First-principles data

r²SCAN run on tetragonal Cr5N4Nb3 (space group No. 99), iron dopant on a chromium site (Fe_Cr) (site 2 of 5), 1 of 20 replaced (remark: doubtful) finished: substitution energy E_sub = 0.71 eV
HSE06 run on monoclinic ordered NbAs0.5P0.5 (space group No. 7) (remark: doubtful) finished: calculated gap between the highest occupied and lowest unoccupied levels = 0.312 eV
HSE06 run on tetragonal AlRh4TiZn2 (space group No. 123), tantalum dopant on a titanium site (Ta_Ti), 1 of 4 replaced finished: DOS near E_F (about ±0.4 eV) = 0.165 states/eV per atom
PBEsol+D3(BJ) run on In3GaTeSe2S (space group P2/m) (remark: doubtful: it includes the strain energy of another functional's geometry) finished: ΔE_mix vs. P2/m Ga4TeSe2S and P2/m In4TeSe2S = 23.91 meV atom⁻¹
PBEsol+D3 run on Ba3CaGe2O8 (space group P-3m1), Cl substituting for O (2-fold site), 1 in 16 (remark: doubtful: it includes the strain energy of another functional's geometry) finished: substitution energy E_sub = 3.33 eV
LDA run on hexagonal AlFe3 (space group No. 194) finished: DOS near E_F (about ±0.2 eV) = 0.597 states/eV per atom, spin polarization near E_F = -54.51 %, max. atomic spin moment m_s = 2.328 Bohr magnetons [experiment: AlFe3 (bcc, CsCl superlattice): ordered moment 2.14 μB (for Fe, Fe II site)]
BEEF-vdW run on Sc6Zr2Ag (space group P-62m), (10-10) surface, 7.3 Å film (remark: doubtful: it includes the strain energy of another functional's geometry) finished: γ_surf = 1.55 J/m²
r²SCAN run on tetragonal AgGa2Pt3(110) surface (space group No. 123), 4.0-Å-thick slab finished: mean NN distance = 2.540 Å, film thickness (nucleus to nucleus) = 2.587 Å, minimum nearest-neighbour distance = 2.494 Å
PBEsol run on cubic AlCrMnMo (space group No. 216) finished: length of lattice vector a = 5.891 Å, density = 7.468 g/cm³, mean NN distance = 2.551 Å, average distance between Cr and its 8 nearest neighbours = 2.551 Å
r²SCAN run on B2 InRh, nickel dopant on a rhodium site (Ni_Rh), x_Ni = 6.25% finished: length of lattice vector a = 3.200 Å, avg. dopant–NN distance (8 neighbors) = 2.747 Å, relative change in volume per atom = -0.352 %
HSEsol run on monoclinic Al4As3InSb2(100) surface (space group No. 5), 18.8-Å-thick slab finished: IP = 5.41 eV
HSE06 run on CaF2-type CoSi2, niobium dopant on a silicon site (Nb_Si), 1 of 16 replaced finished: DOS near E_F (about ±0.4 eV) = 0.297 states/eV per atom
HSE06 run on orthorhombic Hg2O3Zn(100) surface (space group No. 36), 15.8-Å-thick slab finished: CBM depth below vacuum = 4.89 eV
PBEsol run on tetragonal CoRh(110) surface (space group No. 99), 3.7-Å-thick slab finished: γ_surf = 2.75 J/m²
r²SCAN run on tetragonal Co4Ir3 (space group No. 139) finished: length of lattice vector a = 2.724 Å, cell parameter along the c axis = 23.55 Å, density = 15.43 g/cm³, mean NN distance = 2.493 Å, minimum nearest-neighbour distance = 2.404 Å
PBEsol run on WMoS2Te2, neutral S vacancy (next to 2 Mo and 1 W) in a sheet, 36-atom cell, from the pure elements finished: defect formation enthalpy ΔH_f = 3.41 eV
r²SCAN run on SrCuMnSe3 (space group P21/m), (010) surface, 7.8 Å film finished: electron work function = 4.51 eV
r²SCAN run on rhombohedral ClF2K(11-20) surface (space group No. 166), 8.6-Å-thick slab finished: calculated E_g^dir = 3.722 eV
BEEF-vdW run on cubic AgCl6CrRb2 (space group No. 225), neutral silver antisite on the chromium site (Ag_Cr), 40-atom supercell, referenced to the pure elements (remark: doubtful: it includes the strain energy of another functional's geometry) finished: defect formation enthalpy ΔH_f = 3.44 eV
r²SCAN run on Nb2Pt9Au (space group P4/mmm), neutral Pt vacancy (site 4 of 4), 24-atom cell, from the pure elements finished: defect formation enthalpy ΔH_f = 1.44 eV
r²SCAN+D3(BJ) run on orthorhombic ordered WS1.5Se0.5 (space group No. 44), neutral hydrogen at an interstitial site (H_i), 24-atom supercell, referenced to the pure elements finished: defect formation enthalpy ΔH_f = 1.45 eV
TPSS run on HgTeSe2 (space group C2/m), sheet, 2 layers finished: IP = 4.86 eV
r²SCAN-L run on rhombohedral Cr4V3 (space group No. 160) finished: DOS near E_F (about ±0.4 eV) = 0.871 states/eV per atom
r²SCAN run on orthorhombic AuBaSn (space group No. 44) finished: DOS near E_F (about ±0.2 eV) = 0.315 states/eV per atom